Si(100)(2×1)-F, one F atop each dimer atom, etch step F2(g) → F (on a further Si) + F (on the site's own Si and its neighbour Si), with the surface's Si-Si parted (the first reaction of F2 near the Si-O back bond of (*O)(*Si)(*SiF)SiF; O inserted in one of its back bonds), in-plane supercell area: 1.18 nm2 / transition-state theory on rev-vdW-DF2//r²SCAN+rVV10 (remark: r2SCAN+rVV10 missed its lab check on barriers; another bond may react more easily) / log10 of the rate per empty site in s⁻¹ for gas-phase reactant at 1 Torr crossing the barrier at 25 °C: 4.8 / log10 of the rate per empty site in s⁻¹ for gas-phase reactant at 1 Torr crossing the barrier at 250 °C: 4.4 / log10 of the rate per empty site in s⁻¹ for gas-phase reactant at 1 Torr crossing the barrier at 600 °C: 4.3